According to r2SCAN, hexagonal Mo5Si3 has a plasma frequency of 3.3 eV, a ⟨v_F²⟩^(1/2) of 0.29 ×10⁶ m/s, a ħω_ln of 20 meV, a λ-weighted rms phonon frequency √⟨ω²⟩ of 24 meV, an electron-phonon coupling constant λ times mean square phonon energy of 360 meV² and a phonon energy at 50% of the integrated e-ph coupling strength λ of 18 meV. According to r2SCAN, trigonal BaPdMoO6 in P312 (at a temperature of 600 K) has a median heat-carrier MFP of 4.6 nm, a median heat-carrier speed of 2.5 km s⁻¹ and a median lifetime of heat-carrying phonons of 1.9 ps. According to r²SCAN+rVV10, rhombohedral Zn3Al2Te6 in R3 (at a temperature of 300 K) has a force from third-order IFCs as % of that from second-order IFCs at classical thermal displacements of 20, a 100 × τ_4ph⁻¹/τ_total⁻¹ for heat-carrying modes of 9 and a percentage contribution of tunneling to thermal conductivity of 2. According to r²SCAN+rVV10, alpha-ZnCl2 (at a temperature of 300 K) has a frequency at which the normalised accumulated lattice thermal conductivity for 100 nm crystallites reaches 50% of 40 1/cm and a frequency at which the normalised accumulated lattice thermal conductivity for 100 nm crystallites reaches 90% of 98 1/cm. At the r²SCAN+rVV10 level, trigonal Sr2Bi2Te5 in P-3m1 shows an upper limit of the phonon spectrum of 174 1/cm, a highest zone-center longitudinal optical phonon frequency of 174 1/cm, a centroid of the phonon DOS of 90 1/cm, a Debye characteristic temperature from the first moment of the phonon spectrum of 172 K, a widest phononic band gap of 0 1/cm and a zero-point energy of 16.7 meV/atom. At the r²SCAN+SOC level, electrons in Bi6TiO8(PO4)2 in C2 shows a Seebeck coefficient (1e+18 cm⁻³ doping, 300 K) of -690 μV K⁻¹, a Seebeck coefficient (1e+19 cm⁻³ doping, 300 K) of -492 μV K⁻¹, a Seebeck coefficient (1e+20 cm⁻³ doping, 300 K) of -293 μV K⁻¹ and a Seebeck coefficient (1e+21 cm⁻³ doping, 300 K) of -96 μV K⁻¹. According to r²SCAN+SOC, hole carriers in cubic IrSb3 in Im-3 (remark: The undoped crystal's own electrons and holes change the coefficient by 10 μV/K or more up to 10¹⁸ per cm³ at 600 K and up to 10¹⁸ at 900 K, and the second set's often at heavier doping and lower temperature too. Those values hang on the gap, and on giving electrons and holes the same relaxation time. HSE06 gives these bands a gap of 0.70 eV) has a Seebeck coefficient (1e+18 cm⁻³ doping, 900 K) of 174 μV K⁻¹, a Seebeck coefficient (1e+19 cm⁻³ doping, 900 K) of 166 μV K⁻¹ and a Seebeck coefficient (1e+20 cm⁻³ doping, 900 K) of 85 μV K⁻¹. According to r²SCAN and r²SCAN+rVV10, Zn2TeSe in P-4m2 (remark: signs depend on the cell's orientation) has a r51 of -2.79 pm/V and a r13 of -2.74 pm/V. According to HSE06+SOC, hole carriers in defect chalcopyrite CdGa2Se4 in I-4 has a (S²σ/τ)_max at T = 300 K subject to abs(S) ≥ 100 μV/K of 9.6 ×10¹⁰ W/(m K² s). According to r2SCAN, orthorhombic ordered Mg0.5Zn0.5O in Pmc21 has a percent change in lattice parameter a per 1% change in volume of 0.29, a per cent change in b-axis length for a unit-cell volume change of 1 per cent of 0.32 and a Δc/c_0 in percent at a ΔV/V_0 of 1% of 0.39. According to r²SCAN+rVV10 and r²SCAN, MgCrO4·5H2O in P-1 has a Fröhlich coupling constant α for electrons of 14.3, a Fröhlich polaron coupling constant for holes of 12.2 and a mean longitudinal optical phonon energy of 68 meV. According to r²SCAN+rVV10 and r²SCAN, orthorhombic BaTeS3 in Pna21 (remark: signs depend on the cell's orientation) has a piezoelectric strain constant d15 of -15.2 pC/N, a piezoelectric strain constant d24 of -14.5 pC/N, a piezoelectric strain constant d31 of 0.4 pC/N, a piezoelectric strain constant d32 of -0.7 pC/N and a piezoelectric strain constant d33 of -3.7 pC/N.